First-principles data

| formula | method | electrons' conductivity mass [mₑ] |
|---|---|---|
| c-hafnium(IV) nitride | a thermal average over PBEsol's bands (fitted to HSE06's, with spin-orbit coupling) | 0.42 |